Calculated properties

With rev-vdW-DF2, we obtain for CH$_{3}$OH* → CH$_{2}$OH* + H* on Cp-precovered Rh(111) (1.9 Cp/nm²) (surface cell area 1.57 nm²) a C-H bond length in the transition state (breaking bond) of 1.51 angstrom, a modulus of the imaginary harmonic frequency of the transition structure on a rigid slab of 886 cm^-1, a net Bader charge of the adsorbate at the transition state of -0.04 e and a zero-point energy contribution to the forward activation barrier of -0.15 eV.